First-principles data

Formula & Symmetry & Method & Result \\
\hline
Rb3K4O2I3 & No. 71 & r2SCAN+rVV10 & nearest neighbours (K–O) 2.54 Å; nearest neighbours (Rb–O) 2.74 Å; nearest neighbours (K–I) 3.54 Å; nearest neighbours (Rb–I) 3.70 Å \\
Cs3LaY2Se6 & No. 12 & r2SCAN+rVV10 & nearest neighbours (Y–Se) 2.90 Å; nearest neighbours (La–Se) 3.01 Å; nearest neighbours (Cs–Se) 3.53 Å \\
Ba6Rh2As & No. 12 & r2SCAN+rVV10 & nearest neighbours (Ba–Rh) 2.91 Å; nearest neighbours (Ba–As) 3.33 Å \\
Ge2AsTe6 & No. 15 & r2SCAN+rVV10 & nearest neighbours (As–Te) 2.73 Å; nearest neighbours (Te–Te) 2.79 Å; nearest neighbours (Ge–Te) 2.82 Å \\